Calculated properties

Ba₂AgCd in Amm2 by r²SCAN => mean atomic volume 38.4 Å^3/atom
cubic antiperovskite Ca₃BiN by r²SCAN => minimum anti-site pair energy 8.10 eV
GeSiTe3 in P21/c by r2SCAN+rVV10 => total magnetic moment per atom 0.00 Bohr magnetons per atom
Ba₃Ag₄Cd₄ in Immm by r²SCAN => D_calc 6.61 g/cm³, energy above the convex hull of competing phases 19 meV/atom, E_coh per atom 2.28 eV per atom, electronic density of states at the Fermi level N(EF) 0.66 per eV per atom